DFT results

Compound & Symmetry & Case & Theory & Result \\
\hline
Pd5S2 & P-1 & neutral Pd vacancy (4-fold site), 28-atom cell, S-rich & DFT (PBEsol) & defect formation enthalpy ΔH_f 0.09 eV \\
Au2Ag7 & P-31m & - & DFT (PBEsol) & cell volume per atom 16.7 Å³ per atom \\